Simulation summary

Task: estimate the r²SCAN+rVV10 result for CuAlTe2(110) covered by InP(110).
Answer: ΔEv (film relative to the substrate) -0.69 eV